Simulation summary

Compound; Symmetry; System; measured; Method; Remark; Result
Sc₈Zr₂LiZn; I4/mmm, No. 139; -; -; MACE-MPA-0 (machine-learned potential); -; "GH 32.12 GPa; Hill-averaged Young's modulus 79.47 GPa; second-order elastic constant C11 79.04 GPa; second-order elastic constant C12 32.61 GPa; second-order elastic constant C13 39.92 GPa; second-order elastic constant C33 70.09 GPa"
Ta2Cu; I4/mcm; -; -; HSE12; -; calculated Eg 0.00 eV
In₄Al₃NP₆; R3m, No. 160; -; -; SevenNet-0 (machine-learned potential); -; volume 22.3 A^3/atom
InGa2AlP4; P-4m2; +1% biaxial strain in the (001) plane; -; revM06; -; calculated direct band gap 3.310 eV
GeS2; P41212; -; GeS2 (amorphous): optical gap = 3.07 eV (298 K, Tauc gap); DSH; -; calculated Eg 3.45 eV
zinc-blende InSb; F4̄3m, No. 216; -; thermal conductivity = 16 W/(m K) (300 K, lattice part, n-type); PBEsol; -; "orientation-averaged phonon thermal conductivity at room temperature 13.89 W/(m K); average κL at room temperature (isotopically pure) 13.97 W/(m K)"
Ti₂Zr₂BiSb; Cmcm, No. 63; -; -; HSE06; -; calculated Eg 0.00 eV
CsCl-type H₄NF; -; +1.5% shear strain between [110] and [001]; -; SevenNet-0 (machine-learned potential); -; "ΔE vs. the undeformed cell -0.004 meV atom⁻¹; τ_shear -0.010 GPa"
AgCuF₆; R3̄, No. 148; +2.4% biaxial strain in the (11-20) plane; -; HISS; -; "maximum local spin moment 1.323 μ_B; ΔE vs. the undeformed cell 4.839 meV atom⁻¹; average in-plane stress (tensile positive) 2.461 GPa"
Mo₂AuC; R3m, No. 160; -; -; optPBE-vdW; -; formation energy -0.01 eV atom⁻¹
Sr₂MgIn₃; Cm, No. 8; -; -; r2SCAN; -; volume 30.1 A^3/atom
ordered Ga₀.₅In₀.₅S; R3m, No. 160; -; -; PBEsol; -; bulk modulus B0 48 GPa
Y₂ZnIn; Amm2, No. 38; -; -; r2SCAN+SOC; -; formation energy -0.49 eV atom⁻¹
hexagonal Gd2O3; P-3m1; -1.2% biaxial strain in the (10-10) plane; -; HSE06; -; magnetic moment per atom 2.80 μB per atom
ordered Ge₀.₈Sn₀.₂S₀.₂Se₀.₈; R3m, No. 160; +0.75% uniaxial strain along [1-100]; -; r2SCAN; -; "c-axis length 53.81 Å; calculated density 5.198 g/cm³; mean NN distance 2.639 Å; shortest Se nearest-neighbour distance 2.629 Å; longest Se–X distance (X = first-shell neighbor) 3.173 Å; average lateral strain -0.362 %"
Ti₂TaW₅; C2/m, No. 12; +4.5% biaxial strain in the (001) plane; -; HSE06; -; minimum optical phonon frequency ω_min at the Γ point (imaginary modes negative) 109.8 cm^-1
Ti₆Al₂P; P6̄2m, No. 189; -; -; PET-OMat-S (machine-learned potential); -; minimum optical phonon frequency ω_min at the Γ point (imaginary modes negative) 147.2 cm^-1
Ti₄TaC₄; I4/m, No. 87; -; -; HSE06; -; D(E) averaged from about 0.2 eV below to about 0.2 eV above EF 0.315 states/eV per atom
spinel ZnGa2O4; Fd-3m; +1.5% uniaxial strain along [110]; -; SevenNet-0+D3(BJ) (machine-learned potential); -; minimum optical phonon frequency ω_min at the Γ point (imaginary modes negative) 110.7 cm^-1
Ag3SO4F; P-43m; -; -; HSE06+BSE; -; "lowest direct exciton binding energy 0.871 eV; n(589 nm) with excitonic effects 1.852"
SrInS₂Cl; C2/m, No. 12; -; -; WC; doubtful: it includes the strain energy of another functional's geometry; formation energy -1.35 eV atom⁻¹
MgO; Fm3̄m, No. 225; -1% uniaxial strain along [001]; unstrained MgO (rock salt, Fm-3m): band gap = 7.7 eV; GW (G0W0 from HSE06); -; calculated Eg 8.24 eV
Ca₃SrTaNbO₉; P3m1, No. 156; -; -; WC; doubtful: it includes the strain energy of another functional's geometry; formation energy -2.89 eV atom⁻¹
LiGeNO; R3m, No. 160; -; -; PBEsol; -; average electron effective mass 0.28 m_0
Sr₂VWO₆; Fm3̄m, No. 225; -; -; PBEsol; not the ground state; volume 11.8 A^3/atom
Zr4PdHg; P4/mmm; -; -; TM; -; D(E) averaged from about 0.2 eV below to about 0.2 eV above EF 0.782 states/eV per atom
NbNi₂Mg; P4/mmm, No. 123; on the lattice of NbNi2In; -; r2SCAN; -; "D(E) averaged from about 0.2 eV below to about 0.2 eV above EF 0.562 states/eV per atom; avg. Fermi velocity vF 3.892 10⁵ m/s; Drude plasma energy ħω_p averaged over directions 4.205 eV; ωp (basal plane) 4.221 eV; Drude ħω_p (c-axis component) 4.173 eV; orientationally averaged ρλ figure of merit 13.62 10⁻¹⁶ Ω m²"
BeTe; P42/mnm; -1% uniaxial strain along [110]; -; PBEsol; -; static k value 8.2
tetragonal BiOBr; -; -; smallest direct gap = 3.0 eV (293 K, optical absorption); WC; -; calculated direct band gap 2.308 eV
Gd₃ZrO; P4̄m2, No. 115; -3% uniaxial strain along [001]; -; MACE-MPA-0 (machine-learned potential); -; "frequency of the highest optical mode at Γ in the computed cell 386.2 cm^-1; ΔE vs. the undeformed cell 6.894 meV atom⁻¹; applied uniaxial stress (σ > 0 for tension) -3.229 GPa"
TiTaSb; I4/mmm, No. 139; -; -; HSE03; without LO-TO splitting; highest optical phonon frequency at Γ 251 cm^-1
TiVTaS₆; P3m1, No. 156; -; -; r2SCAN+D3(BJ); -; bulk modulus B0 47 GPa